compound	case	functional	remark	activation energy for reaction out of the adsorbed state from the Arrhenius equation at 250 °C [eV]	log k (base 10, k in s⁻¹) for the surface reaction from the adsorbed state at 250 °C	log10 of the back-reaction rate constant in s⁻¹ at 250 °C	log₁₀ of the forward reaction rate per surface site (s⁻¹) at 250 °C, back reaction ignored
W(110) (clean surface)	reaction [C4H9S]* + HfCl4 → Cl* + [C4H9S]HfCl3* at a full inhibitor layer of butanethiol (bound by BuSH → C4H9S* + ½ H2; 6.1 per nm²), less one molecule per cell,, at a gas pressure of 10 Pa, in a 1.48 nm² simulation cell	transition-state theory on optB88-vdW//r2SCAN+rVV10	not checked against measurements; from a constrained structure, not a true saddle; the reference layer relaxed to a lower form; the top may be a constrained point on the way into the layer; with estimated vibrations	0.59	5.9	3.6	-1.9